Computed values

[MACE-MPA-0 (machine-learned potential)] YOs2GeAs [I4mm]: elastic modulus C44 = 37.68 GPa, ν (Hill average) = 0.330, polycrystalline P-wave velocity = 4.351 km s⁻¹, vt (polycrystal) = 2.193 km s⁻¹, elastic-constant Debye temperature TD = 279.7 K
[EAM (force field)] ZrNiAl [P6_3/mmc]: elastic modulus C44 = 15.75 GPa, ν (Hill average) = 0.416
[PET-OMAD-S (machine-learned potential)] Ga4PAs2Sb [P-4m2]: elastic modulus C44 = 45.91 GPa, ν (Hill average) = 0.261, calculated Vickers hardness (empirical relation) = 5.356 GPa, polycrystalline P-wave velocity = 4.607 km s⁻¹, vt (polycrystal) = 2.620 km s⁻¹, elastic-constant Debye temperature TD = 303.3 K
[PET-OMAD-S (machine-learned potential)] BaAl2AgSi [I4mm]: elastic modulus C44 = 55.18 GPa, ν (Hill average) = 0.238, polycrystalline P-wave velocity = 4.778 km s⁻¹, vt (polycrystal) = 2.802 km s⁻¹, elastic-constant Debye temperature TD = 332.2 K
[PET-OMat-S (machine-learned potential)] WRu2Ge [P4/mmm]: elastic modulus C44 = 86.44 GPa, ν (Hill average) = 0.336, polycrystalline P-wave velocity = 5.292 km s⁻¹, vt (polycrystal) = 2.629 km s⁻¹, elastic-constant Debye temperature TD = 361.1 K
[DFT-LDA] Hf3Te2Se [R32]: elastic modulus C44 = 125.6 GPa, ν (Hill average) = 0.260, polycrystalline P-wave velocity = 4.402 km s⁻¹, vt (polycrystal) = 2.506 km s⁻¹, elastic-constant Debye temperature TD = 300.7 K
[PET-OMat-S (machine-learned potential)] TiTa2Nb3N6 [P3m1]: elastic modulus C44 = 181.0 GPa, ν (Hill average) = 0.228, polycrystalline P-wave velocity = 7.734 km s⁻¹, vt (polycrystal) = 4.590 km s⁻¹, elastic-constant Debye temperature TD = 683.5 K
[HSE06 hybrid DFT] MgHfNiZn [F-43m]: elastic modulus C44 = 70.67 GPa, ν (Hill average) = 0.291, polycrystalline P-wave velocity = 4.606 km s⁻¹, vt (polycrystal) = 2.500 km s⁻¹, elastic-constant Debye temperature TD = 329.9 K
[PET-OMat-S (machine-learned potential)] Ta2GeB [P6_3/mmc]: elastic modulus C44 = 162.2 GPa, ν (Hill average) = 0.262, polycrystalline P-wave velocity = 5.129 km s⁻¹, vt (polycrystal) = 2.915 km s⁻¹, elastic-constant Debye temperature TD = 392.3 K
[GGA-PBEsol] TiOsCoGa [F-43m]: elastic modulus C44 = 122.7 GPa, ν (Hill average) = 0.298, polycrystalline P-wave velocity = 5.713 km s⁻¹, vt (polycrystal) = 3.064 km s⁻¹, elastic-constant Debye temperature TD = 432.8 K
[HSE06 hybrid DFT] Ti2SiN [R-3m]: elastic modulus C44 = 3.50 GPa
[SevenNet-l3i5 (machine-learned potential)] MoCo6Ga [P4/mmm]: elastic modulus C44 = 136.5 GPa, maximum zone-centre vibrational frequency of the computational cell = 289.3 cm⁻¹, ν (Hill average) = 0.314, polycrystalline P-wave velocity = 5.584 km s⁻¹, vt (polycrystal) = 2.905 km s⁻¹, elastic-constant Debye temperature TD = 428.3 K
[PET-OMAD-S (machine-learned potential)] Y2GaAl [P4/mmm]: elastic modulus C44 = 58.19 GPa, ν (Hill average) = 0.270, polycrystalline P-wave velocity = 4.625 km s⁻¹, vt (polycrystal) = 2.596 km s⁻¹, elastic-constant Debye temperature TD = 305.7 K
[PET-OMat-S (machine-learned potential)] SrSc2TiO6 [P-3m1]: elastic modulus C44 = 47.18 GPa, ν (Hill average) = 0.363, polycrystalline P-wave velocity = 6.847 km s⁻¹, vt (polycrystal) = 3.171 km s⁻¹, elastic-constant Debye temperature TD = 448.9 K
[SevenNet-0 (machine-learned potential)] CdLa3Y2 [P4/mmm]: elastic modulus C44 = 4.20 GPa, ν (Hill average) = 0.438, polycrystalline P-wave velocity = 2.662 km s⁻¹, vt (polycrystal) = 0.887 km s⁻¹, elastic-constant Debye temperature TD = 92.82 K
[PET-OMAD-S (machine-learned potential)] Be3CdZn3S7 [R3m]: elastic modulus C44 = 26.42 GPa, ν (Hill average) = 0.310, polycrystalline P-wave velocity = 5.758 km s⁻¹, vt (polycrystal) = 3.020 km s⁻¹, elastic-constant Debye temperature TD = 385.7 K
[PET-OMat-S (machine-learned potential)] Nb2Pt [I4/mcm]: elastic modulus C44 = 76.24 GPa, ν (Hill average) = 0.354, polycrystalline P-wave velocity = 4.986 km s⁻¹, vt (polycrystal) = 2.367 km s⁻¹, elastic-constant Debye temperature TD = 303.5 K
[HSE06 hybrid DFT] RhCo2Sn [P4/mmm]: elastic modulus C44 = 79.84 GPa, largest single-site spin moment (m_max) = 1.925 Bohr magnetons
[MACE-MPA-0 (machine-learned potential)] FeCo4Zn3 [P4/mmm]: elastic modulus C44 = 116.8 GPa, ν (Hill average) = 0.314, polycrystalline P-wave velocity = 5.519 km s⁻¹, vt (polycrystal) = 2.875 km s⁻¹, elastic-constant Debye temperature TD = 418.5 K
[PET-OMat-S (machine-learned potential)] TiPt2O6 [P-31m]: elastic modulus C44 = 137.9 GPa, ν (Hill average) = 0.288, polycrystalline P-wave velocity = 6.053 km s⁻¹, vt (polycrystal) = 3.303 km s⁻¹, elastic-constant Debye temperature TD = 495.2 K
[rVV10] Cd2MnI6 [P-31m]: elastic modulus C44 = 6.01 GPa, largest single-site spin moment (m_max) = 4.518 Bohr magnetons, ν (Hill average) = 0.309
[GGA-PBEsol] SrMn2F6 [P-31m]: elastic modulus C44 = 33.23 GPa, largest single-site spin moment (m_max) = 4.351 Bohr magnetons, ν (Hill average) = 0.350, polycrystalline P-wave velocity = 4.989 km s⁻¹, vt (polycrystal) = 2.393 km s⁻¹, elastic-constant Debye temperature TD = 324.6 K
[MACE-MPA-0+D3(BJ) (machine-learned potential)] In2Ga5P7 [R3m]: elastic modulus C44 = 31.47 GPa, ν (Hill average) = 0.297, calculated Vickers hardness (empirical relation) = 5.537 GPa, polycrystalline P-wave velocity = 5.419 km s⁻¹, vt (polycrystal) = 2.914 km s⁻¹, elastic-constant Debye temperature TD = 346.5 K
[MACE-MPA-0 (machine-learned potential)] Mg6HgSe3Te4 [R3m]: elastic modulus C44 = 11.12 GPa, ν (Hill average) = 0.344, polycrystalline P-wave velocity = 3.764 km s⁻¹, vt (polycrystal) = 1.836 km s⁻¹, elastic-constant Debye temperature TD = 194.3 K